Simulation summary

Crystal, System, Functional, Remark, Result
gaseous Pd(allyl)⁻, "singlet, rearranged, anion of: (allyl)palladium", B2GP-PLYP-D3(BJ)//ωB97X-D3(BJ), -, ΔE(singlet → triplet) excluding zero-point energy 0.75 eV
wurtzite Al0.67Sc0.33N with titanium substituted on 6.25% of cation sites and a compensating cation-vacancy concentration of 2.08% of cation sites, "σ = 0, monodomain, single SQS configuration, Al28Sc16Ti3N48", LDA, the same calculation in r2SCAN+rVV10 missed its lab check, "33 component of the piezoelectric strain tensor d 76.2 pm/V; 31 component of the piezoelectric strain tensor d -25.0 pm/V; 15 component of the piezoelectric strain tensor d -1.2 pm/V; thin-film piezoelectric coefficient d33,f along c, substrate-clamped 26.23 pm/V"